Computed values

| formula | symmetry | case | theory | ΔM_tot per vacancy [Bohr magnetons] |
|---|---|---|---|---|
| Li5CoN3 | C2/m | neutral N vacancy | DFT (r2SCAN) | 0.99 |